{"compound": "AlGaAsSb", "space_group": "#160", "system": "neutral antisite arsenic on the antimony sublattice (AsSb) (next to 1 Al and 3 Ga), calculated in a cell of 32 atoms", "method": "B1WC", "calculated largest energy gap near the Fermi level [eV]": 0.581, "calculated gap between the highest occupied and lowest unoccupied levels [eV]": 0.581}
{"compound": "Zn2Cu5Au", "space_group": "#55", "system": "platinum on the gold site (PtAu), 1/4 substitution", "method": "mBEEF", "remark": "doubtful: it includes the strain energy of another functional's geometry", "substitution energy E_sub [eV]": -0.6}